Computed values

Q: What does harmonic transition-state theory on r2SCAN+rVV10//rev-vdW-DF2 give for the dissociation step *CCN → *CN + *C on the (111) facet of Ir (remark: the same calculation in rev-vdW-DF2 missed its lab check on barriers)?
A: The log10 of the forward rate constant in s⁻¹ (200 °C) is 1.0, the log10 of the forward rate constant in s⁻¹ (300 °C) is 3.1, the log10 of the forward rate constant in s⁻¹ (400 °C) is 4.5 and the log10 of the backward rate constant in s⁻¹ (300 °C, per site at unit coverages) is 2.1.

Task: estimate the r²SCAN result for an In atom (with a share of the trapped electrons; neighbours O at 2.06, 2.14 and 2.19 Å; nearest metal In at 3.07 Å; 3.76 Å from the defect) at interstitial H (charge -1; as a hydroxyl; nearest metals In at 2.6 Å, In at 2.7 Å, In at 2.7 Å, In at 2.8 Å and In at 2.9 Å) in amorphous indium gallium zinc oxide with an atomic ratio of In:Ga:Zn = 10:1:1 (remark: not checked against measurements; a learned potential made the glass; it may ionize in a larger cell; metals trap two of the electrons, and in HSE06 such forms are almost never as stable as charge +1; without the cell's charged background, about 0.2 eV higher per unit of positive charge; with the core hole its sign may differ).
Answer: initial-state In 1s binding-energy shift (relative to its element's mean in the defect-free film) 0.43 eV and initial-state In 1s binding-energy shift (relative to the same atom without the defect) 0.38 eV

Task: estimate the r2SCAN+rVV10//rev-vdW-DF2 result for the reaction CH2C(O)N* → CH2* + NCO* on Cu(111) (remark: the same calculation in rev-vdW-DF2 missed its lab check).
Answer: activation barrier from the adsorbed reactant 0.84 eV

Q: What does PBE0-D3(BJ) on r2SCAN+rVV10 geometries give for the reaction Si-C + H2 → Si-H + H-C of one molecule with one Si-C bond in amorphous SiBCN with 8% H (modelled as Si28B24N54C8H10) (at one 1.77 Å bond picked for a low transition state and for a low product, with the attacked Si bonded to 2 N and 1 C, and the leaving C to 1 B and 2 Si at angles of 110° and 117° to the bond) (remark: the glass is a bond-switching model; this glass's gap and easiest reactions may be those of defects)?
A: The calculated gap of the cell at Γ (before the molecule comes) is 4.09 eV and the calculated gap of the cell at Γ (with the molecule beside it, before it reacts) is 4.08 eV.

Q: What does CCSD(T)//ωB97X-D3(BJ) give for the gas-phase reaction e + SiBrI → SiI + Br⁺ + 2e (remark: not checked against measurements)?
A: The thermochemical threshold energy at 0 K is 15.21 eV.

Q: What does ωB97M-V//ωB97X-D3(BJ) give for the gas-phase ion-pair formation e⁻ + In(MeCp)Me2 → InMe2⁺ + MeCp⁻ + e⁻ (remark: not checked against measurements)?
A: The thermochemical threshold energy at 0 K is 6.72 eV.

Task: estimate the LAK ΔSCF on r2SCAN geometries result for an In atom (with a share of the trapped electrons; neighbours O at 2.14, 2.29 and 2.37 Å; H at 2.16 Å; nearest metal In at 2.96 Å; 1.62 Å from the defect) at an O vacancy holding one H (charge -1; as H on metal; the missing O was bonded to 3 In; nearest metals In at 1.6 Å, In at 2.1 Å, In at 2.2 Å, Ga at 2.9 Å and Ga at 3.5 Å) in melt-quenched amorphous InGaZnO4 (quench rate 3 K/ps) (remark: not checked against measurements; a learned potential made the glass; metals trap two of the electrons, and in HSE06 such forms are almost never as stable as charge +1; without the cell's charged background, about 0.2 eV higher per unit of positive charge).
Answer: core-level In 3d binding-energy shift (relative to its element's mean in the defect-free film) -0.35 eV

Q: What does rev-vdW-DF2 give for the surface reaction Al(N(CH3)2)3(ads) + TiBr4(ads) → Al(N(CH3)2)3Br(ads) + TiBr3(ads) on Al-terminated Al3Ti(110) (remark: this method missed its lab check; the program warned about an electronic state)?
A: The activation barrier from the separately adsorbed reactants is 1.14 eV.

Task: estimate the HSE06 ΔSCF on r2SCAN geometries result for interstitial N in zinc-blende GaAs (F-43m) (charge -1, atom: N with 1 As at 1.84 Å and 2 Ga at 1.87 to 1.91 Å, part of the defect) (remark: such values missed their lab check; one k-point can split like atoms by about 0.3 eV).
Answer: core-level N 1s binding-energy shift (relative to N on As's site at charge 0) -1.99 eV

Q: What does r2SCAN+rVV10 give for the reaction H(surface) + 1/2 F2(g) → F(surface) + 1/2 H2(g) on Si(100)-(2×1), with one H on each dimer atom, after replacing 1.7 H per nm² by F (1.18 nm² cell) (remark: this method missed its lab check on metals)?
A: The mean reaction energy (from zero up to this coverage) is -3.83 eV.

Q: What does PBEsol ΔSCF on r2SCAN+rVV10 geometries give for an N atom (in C7H12HfN; bonded to 2 C and Hf; accepting an H bond from O) of the adsorbed product of the step O-Hf(C5H5)(NMe2)2* + H2 → O-HfH(C5H5)(NMe2)* + HNMe2 (earlier: HfCp(NMe2)3 binds at O-H and loses NMe2 as HNMe2) on (101) face of alpha-cristobalite SiO2 carrying 4.9 hydroxyls per square nanometre as single silanols (adsorbed at a surface density of 0.61 × 10¹⁴ per cm²) (remark: not checked against measurements; the product may have lower forms)?
A: The core-level N 1s binding-energy shift (relative to N bonded to 2 C and Hf in gaseous HfCp(NMe2)3) is 0.73 eV.

Task: estimate the rev-vdW-DF2//r2SCAN+rVV10 result for the reaction N-H* + Mo(MeCp)(CO)2(NO) → N-Mo(CO)2(NO)* + MeCpH (Mo(MeCp)(CO)2(NO) = dicarbonyl(methylcyclopentadienyl)(nitrosyl)molybdenum) at a full inhibitor layer of acetylacetone (enol) (bound by Hacac + NH2* → C5H7O2* + NH3; 3.4 per nm²), less one molecule per cell, on amorphous Si3N4 with 4.3 NH2 and 4.3 NH per 100 Å² of surface (1.16 nm² surface unit cell) (remark: not checked against measurements; its edge-sharing tetrahedra may be unusually reactive; one patch of a glass that a learned potential made; the slab has a lower form).
Answer: reaction energy (from the separated reactants to the adsorbed products) 1.41 eV

Task: estimate the PBE0-D3(BJ) result for the gas-phase reaction Fe(acac)3 + NH3 → Fe(NH2)(acac)2 + Hacac (acac: acetylacetonato) (remark: not checked against measurements; a ground state's spin is unsure).
Answer: reaction enthalpy at 298 K 85.9 kJ/mol and reaction entropy at 298 K and 1 bar 58 J/(mol K)

Q: What does HSE06 on r2SCAN+rVV10 geometries give for zb-Al0.67Sc0.33N with 18.8% of the cations replaced by Be and 6.25% of the N sites left vacant for charge compensation (unstressed, disorder represented by a single Al23Sc16Be9N45 quasirandom cell) (remark: not checked against measurements)?
A: The energy relative to the wurtzite phase is 113.3 meV per formula unit.

Q: What does r2SCAN+rVV10 give for t-Hf0.5Zr0.5O2:Y (P42/nmc) with 6.25% Y on the cation sublattice and 1.56% charge-compensating V_O on the O sublattice (+2% biaxial strain relative to the polar phase's (111) plane, lowest-energy orientation for this phase, one Hf15Zr15Y2O63 SQS cell) (remark: the tetragonal cell is distorted, and is tetragonal only on average)?
A: The volume per cation site is 34.12 Å³ and the mean in-plane stress (positive if tensile) is 3.3 GPa.

Task: estimate the r2SCAN+rVV10 result for the reaction H* + H* → H2(g) (recombinative desorption) at the two atoms of one dimer (Si-H and Si-H) on H-terminated Si(001)-(2×1) with one subsurface C atom directly below the reaction site (surface cell area 2.36 nm²).
Answer: H-H distance at the transition state (a bond that the reaction forms) 0.95 Å, Si-H distance at the transition state (a bond that the reaction breaks, shorter of two) 1.70 Å, Si-H distance at the transition state (a bond that the reaction breaks, longer of two) 2.11 Å and lower bound on the transition state's imaginary frequency 796 cm-1